{"compound": "Rb2Al2Se3S", "space_group": "#6", "method": "PET-MAD-S 1.6 (machine-learned potential)", "mixing enthalpy with respect to Ama2 RbAlS2 and Ama2 RbAlSe2 [meV/atom]": -2.553}